BeMgPN3 (Cm) was studied in PBEsol, where its static dielectric constant equals 10.6.